First-principles data

A neutral Zn vacancy in a sheet of SnZnSeTe (36-atom cell) was studied in HSE06, where its theoretical widest gap near the Fermi level equals 1.390 eV.
Te substituting for I in AlICl6 (space group P21) (1 in 6) was studied in PBEsol+D3, where its theoretical gap between filled and empty levels equals 0.660 eV.